Simulation summary

When antifluorite lithium telluride (-1.5% uniaxial strain along [001]) is calculated with GLLB-SC, the calculated band gap is 4.13 eV.

We ran GW (G₀W₀@PBEsol) on MoSeTe [#160] and found that its calculated band gap is 0.81 eV.

When ordered Sn0.2Si0.8 [#160] (+0.75% biaxial strain in the (0001) plane) is calculated with DFT-r2SCAN, the calculated band gap is 0.32 eV.

We ran DFT-HSE06 on WS2 (tungsten disulfide) [#194] (+3% biaxial strain in the (0001) plane) and found that its calculated band gap is 1.16 eV. When unstrained WS2 (2H, P63/mmc) is measured, the band gap is 1.4 eV (bulk, indirect).

When WMo3S3Te5 [#6] (at 2 GPa) is calculated with rev-vdW-DF2, the calculated band gap is 0.57 eV.

We ran optB88-vdW on Cd2AsCl [#160] and found that its calculated band gap is 0.00 eV.

We ran rev-vdW-DF2 on WNbC2 [#166] and found that its calculated band gap is 0.00 eV.

We ran LAK on In4GaN3As2 [#160] and found that its calculated band gap is 0.00 eV.

We ran HSE06@PBE on Y3AlO6 [R3] and found that its calculated band gap is 6.42 eV.

We ran PBE0@PBE on NaBiHf2O6 [#123] (at 5 GPa) and found that its calculated band gap is 4.29 eV.

When TiNbC2 [#123] is calculated with SCAN, the calculated band gap is 0.00 eV.

When ZrMnAuIn [#99] (+2% biaxial strain in the (110) plane) is calculated with DFT-PBE, the calculated band gap is 0.00 eV.

We ran DFT-PBEsol on Ag2CdGeSe4 [Aem2] and found that its calculated band gap is 0.00 eV.

When Lu2CoAl8 [#123] is calculated with DFT-PBEsol, the calculated band gap is 0.00 eV.

When SnReS2Se2 [#156] is calculated with r2SCAN+D3(BJ), the calculated band gap is 0.00 eV.

We ran DFT-PBEsol on Ti2HfCN2 [#139] and found that its calculated band gap is 0.00 eV.